{"formula": "AcBrF2", "sg": "No. 63", "xc": "r²SCAN", "shortest Ac–F bond length [Å]": 2.53, "shortest Ac–Br bond length [Å]": 3.17}
{"formula": "BaBr2CeI2", "sg": "No. 15", "xc": "r2SCAN+U", "shortest Ce–Br bond length [Å]": 3.17, "shortest Ba–Br bond length [Å]": 3.29, "shortest Ce–I bond length [Å]": 3.38}
{"formula": "C14H14ClNO2S", "sg": "No. 2", "xc": "r2SCAN+rVV10", "shortest H–N bond length [Å]": 1.02, "shortest C–H bond length [Å]": 1.08, "closest C–C contact distance [Å]": 1.39, "shortest O–S bond length [Å]": 1.43, "shortest C–Cl bond length [Å]": 1.73}
{"formula": "HgC12N6H8Br2", "sg": "No. 2", "xc": "r2SCAN+rVV10", "shortest C–H bond length [Å]": 1.08, "closest N–N contact distance [Å]": 1.30, "shortest C–N bond length [Å]": 1.33, "shortest Hg–Br bond length [Å]": 2.53}